crystal	case	theory	remark	result
interfacial Mn in the Ir(111)/N-TiN(111) coincidence interface (N-terminated TiN)	areal solute density 1/1.02 nm⁻², commensurate 16:13 surface cells, θ = 13.9°, ε(TiN) = 0.8%, 0.8%	DFT-PBEsol	the same calculation in r2SCAN missed its lab check; an idealized interface, with no sites tried inside the TiN	Rice-Wang change in the work of separation per solute atom (negative if embrittling) (solute on the Ir fracture surface) -0.45 eV
Pt at the Σ19 (116)[1-10] symmetric tilt grain boundary in bcc Mo	one solute atom per 0.61 nm²	DFT-r2SCAN	only its sign was checked against measurements	Rice-Wang change in the work of separation per solute atom (negative if embrittling) (solute left where the cleavage finds it) -0.23 eV; change in the work of separation per area (solute left where the cleavage finds it) -0.06 J/m²
C interstitial at the (114)[1-10] symmetric tilt GB in C11b WSi2	solute concentration at the boundary of 1 atom/0.82 nm²	DFT-r2SCAN	not checked against measurements	Rice-Wang change in the work of separation per solute atom (negative if embrittling) (solute left where the cleavage finds it) -1.53 eV; change in the work of separation per area (solute left where the cleavage finds it) -0.30 J/m²; free-surface segregation energy from an interstitial site in bulk WSi2 (negative if bound) (solute left where the cleavage finds it) -4.47 eV
grain-boundary N in fcc Cu (Σ7 twist, (111) plane)	solute concentration at the boundary of 1 atom/1.16 nm²	DFT-r2SCAN	only its sign was checked against measurements	Rice-Wang change in the work of separation per solute atom (negative if embrittling) (solute at its most stable site on either fracture surface) -0.02 eV; change in the work of separation per area (solute at its most stable site on either fracture surface) 0.00 J/m²
sigma-9 (114)[1-10] symmetric tilt grain boundary in bcc W containing Al	solute concentration at the boundary of 1 atom/0.85 nm²	DFT-PBEsol	only its sign in r2SCAN was checked against measurements	Rice-Wang change in the work of separation per solute atom (negative if embrittling) (solute left where the cleavage finds it) -1.20 eV
ruthenium at the coincidence-lattice interface of rhodium (111) with the nitrogen-terminated (0001) face of WC-type TaN	areal solute density 1/1.00 nm⁻², commensurate 16:13 surface cells, θ = 13.9°, ε(TaN) = 1.5%, 1.5%	DFT-PBEsol	the same calculation in r2SCAN missed its lab check; an idealized interface, with no sites tried inside the TaN; the fracture surfaces are metastable	Rice-Wang change in the work of separation per solute atom (negative if embrittling) (solute on the Rh fracture surface) 0.00 eV
F in an interstitial site at the commensurate IrAl(110)/TaN(0001) interface, TaN in the WC-type structure with Ta termination	areal solute density 1/1.14 nm⁻², commensurate 9:16 surface cells, θ = 5.9°, ε(TaN) = -0.4%, -4.2%	DFT-PBEsol	the same calculation in r2SCAN missed its lab check; an idealized interface, with no sites tried inside the TaN; the conductor would break within itself first	Rice-Wang change in the work of separation per solute atom (negative if embrittling) (solute on the IrAl fracture surface) -2.47 eV
Mo at the coincidence interface of Rh(111) with TiN(001)	one solute atom per 1.00 nm², matched at 16:11 surface cells, rotated by 4.3°, TiN strained by 2.4% and -0.8%	RPBE	the same calculation in r2SCAN missed its lab check; an idealized interface, with no sites tried inside the TiN	Rice-Wang change in the work of separation per solute atom (negative if embrittling) (solute on the Rh fracture surface) -0.19 eV
W at the Σ9 symmetric tilt grain boundary with [1-10] tilt axis and (114) habit plane in fcc Ir	solute concentration at the boundary of 1 atom/1.25 nm²	DFT-r2SCAN	only its sign was checked against measurements; the parted cell's thin grains changed as it relaxed	Rice-Wang change in the work of separation per solute atom (negative if embrittling) (solute left where the cleavage finds it) 0.80 eV; change in the work of separation per area (solute left where the cleavage finds it) 0.10 J/m²
palladium at the coincidence-lattice interface between the (110) face of Mo and the (001) face of TiN	areal solute density 1/0.84 nm⁻², commensurate 12:10 surface cells, θ = 26.2°, ε(TiN) = -1.9%, -4.1%	RPBE	the same calculation in r2SCAN missed its lab check; an idealized interface, with no sites tried inside the TiN; the fracture surfaces are metastable	Rice-Wang change in the work of separation per solute atom (negative if embrittling) (solute on the Mo fracture surface) -0.68 eV
Zr at the Σ9 symmetric tilt grain boundary with [1-10] tilt axis and (221) habit plane in fcc Rh	solute concentration at the boundary of 1 atom/0.87 nm²	DFT-r2SCAN	only its sign was checked against measurements; the host has moments that may be an artifact	Rice-Wang change in the work of separation per solute atom (negative if embrittling) (solute at its most stable site on either fracture surface) -0.07 eV; change in the work of separation per area (solute at its most stable site on either fracture surface) -0.01 J/m²